Q: What does PET-OMat-S (machine-learned potential) give for Li substituting for Mn in cubic TiVWMn in F-43m (1/8 substitution)?
A: The ΔE_sub is 1.95 eV.

Q: What does HSE06 give for a (001)-oriented surface of orthorhombic In2SnO5 in Cmcm (10.5 Å thick layer)?
A: The theoretical minimum direct band gap is 3.083 eV.

Task: estimate the SCAN+rVV10 result for a neutral Cr-on-Y antisite in Y2Cr2CSi2 in C2/m (28-atom cell) (remark: doubtful).
Answer: spin polarization near EF 11.47 %, total spin moment per cell 4.307 μB and largest local spin magnetic moment μ_spin 3.605 μB

Q: What does PBEsol give for YCo4Sn2Ge4 in I-42m?
A: The DOS within ~0.4 eV of EF is 0.518 states/eV per atom.

Q: What does PBEsol give for a neutral vacancy on the Ir sublattice (next to 12 Ir) in cubic Ir7Al in Fm-3m (32-atom cell, Al-rich growth conditions) (remark: doubtful)?
A: The formation energy E_f is 2.44 eV.

Task: estimate the HSE06 result for a neutral Li interstitial in Ge2STe in Cc (32-atom cell, from the pure elements) (remark: doubtful: it includes the strain energy of another functional's geometry).
Answer: formation energy E_f -0.01 eV

Task: estimate the PBEsol result for orthorhombic Si8C2Sn5Ge in Amm2.
Answer: atomic volume 21.0 Å³ per atom

Task: estimate the PBEsol result for hexagonal MgIr2 in P63/mmc.
Answer: enthalpy of formation -0.23 eV per atom

Q: What does PBEsol give for Al substituting for Zn (site 2 of 2) in rhombohedral CdZn3O4 in R-3m (doped with 16.7% aluminum) (remark: doubtful)?
A: The total spin moment per cell is 0.120 μB and the largest local spin magnetic moment μ_spin is 0.038 μB.

Q: What does LDA give for neutral antisite S on the Te sublattice (next to 2 Mo and 1 W) in a sheet of WMoS2Te2 (simulation box of 36 atoms) (remark: doubtful)?
A: The valence band maximum below the vacuum level is 4.63 eV.

Task: estimate the HSE03 result for rhombohedral lutetia (Lu2O3) in R-3c.
Answer: theoretical minimum direct band gap 5.624 eV
Experiment gives Lu2O3 (cubic, Ia-3) a band gap of 5.8 eV.

Task: estimate the MS-B86bl result for a (001) film of La3Y2Au3 (about 11 Å thick (on the ordered crystal's own axes)).
Answer: work function Φ 2.82 eV

Q: What does PBEsol give for orthorhombic CaMg2CdTeSe3 in Immm?
A: The atomic volume is 23.8 Å³ per atom.

Task: estimate the MACE-MPA-0 (machine-learned potential) result for orthorhombic TiCoAl in Cmcm.
Answer: enthalpy of formation -0.52 eV per atom

Q: What does HSE06 give for Br substituting for C in tetragonal yttrium dicarbide (1/16 substitution)?
A: The ΔE_sub is 2.56 eV.

Task: estimate the PBEsol result for a (100)-oriented surface of tetragonal Cu7GaSi2 in I4/mmm (5.9 Å thick layer) (remark: doubtful: the cells may differ in a second way, such as a distortion that only some of them made, so their differences needn't come from the stated change).
Answer: surface energy per unit area 1.34 J/m²

Q: What does HSE06 give for hexagonal Cd3S2Te in P63mc?
A: The theoretical minimum direct band gap is 0.821 eV.

Q: What does r²SCAN give for NaMn3O6 in C2/m?
A: The enthalpy of formation is -2.04 eV per atom.

Q: What does rVV10 give for rhombohedral tin(IV) sulfide (SnS2) in R-3m?
A: The directionally averaged hole effective mass (harmonic mean) is 0.710 m₀.

Task: estimate the PBEsol result for IrCo5Ni in I4mm.
Answer: DOS within ~0.2 eV of EF 1.262 states/eV per atom, spin polarization near EF -42.90 % and largest local spin magnetic moment μ_spin 1.728 μB

Q: What does r²SCAN give for a (100)-oriented surface of tetragonal Hg5SeTe4 in I-4 (10.2 Å thick layer)?
A: The surface energy per unit area is 0.21 J/m².

Task: estimate the r²SCAN result for Sn substituting for Si (site 3 of 3) in monoclinic Pd4GeSi3 in Pm (1/12 substitution).
Answer: ΔE_sub 0.28 eV

Q: What does r²SCAN+SOC give for Al substituting for Sn (site 1 of 3) in orthorhombic Ba2Ir3AgSn4 in C222 (1/12 substitution) (remark: doubtful: it includes the strain energy of another functional's geometry)?
A: The ΔE_sub is -0.08 eV.

Q: What does r²SCAN+rVV10 give for a neutral Sn vacancy in Li2CoSnS4 in Pc (32-atom cell)?
A: The theoretical largest gap near EF is 0.564 eV and the theoretical electronic gap between occupied and empty levels is 0.564 eV.
Experimentally, undoped Li2CoSnS4 (monoclinic, Pc) has a band gap of 2.42 eV.

Q: What does GFN1-xTB (tight binding) give for monoclinic Pd16AgAu in C2/m?
A: The mixing energy relative to Pd8Au and Pd8Ag in the I4/mmm structure is -0.340 meV atom⁻¹.

Task: estimate the r²SCAN+rVV10 result for a neutral vacancy on the Hf sublattice in cubic HfRh3B in Pm-3m (simulation box of 35 atoms) (remark: doubtful: the moment doesn't fit the electron count, so bands are partly filled on this k-mesh).
Answer: total spin moment per cell 1.299 μB and largest local spin magnetic moment μ_spin 0.073 μB

Q: What does r²SCAN give for Ge substituting for O in 2H-ScCuO2 (1/16 substitution)?
A: The theoretical largest gap near EF is 1.088 eV and the theoretical electronic gap between occupied and empty levels is 0.000 eV.
As measured, undoped ScCuO2 (phase not stated) has an optical gap of 3.3 eV.

Task: estimate the rVV10 result for C substituting for S in 1T-vanadium disulfide (1/18 substitution).
Answer: DOS within ~0.4 eV of EF 0.598 states/eV per atom, spin polarization near EF 19.83 %, total spin moment per cell 4.392 μB and largest local spin magnetic moment μ_spin 0.676 μB

Q: What does MS1 give for a neutral Li interstitial in cubic cadmium peroxide in Pa-3 (simulation box of 24 atoms)?
A: The total spin moment per cell is 1.001 μB and the largest local spin magnetic moment μ_spin is 0.440 μB.

Q: What does PBEsol give for the (001) surface of Pd6Au5Ag in P2/m (13.7 Å film)?
A: The surface energy per unit area is 1.32 J/m².

Task: estimate the PBE0 result for K substituting for Sr in monoclinic LiSrBO3 in P21/c (1/4 substitution).
Answer: theoretical electronic gap between occupied and empty levels 0.000 eV, total spin moment per cell 1 μB and largest local spin magnetic moment μ_spin 0.220 μB

Q: What does MACE-MPA-0 (machine-learned potential) give for rhombohedral CsRhSe2 in R3m?
A: The atomic volume is 26.5 Å³ per atom.